r2SCAN run on K2H7P3O9 (P-1) finished: elastic constant (C11) = 43.1 GPa, elastic constant (C12) = 13.7 GPa, elastic constant (C13) = 14.4 GPa, elastic constant (C22) = 25.7 GPa, elastic constant (C23) = 15.3 GPa, elastic constant (C33) = 34.2 GPa
r2SCAN run on tetragonal Zn₂Rh₅Y₂Sb (#127) finished: nearest neighbours (Rh–Zn) = 2.47 Å, nearest neighbours (Rh–Sb) = 2.76 Å, nearest neighbours (Y–Zn) = 2.76 Å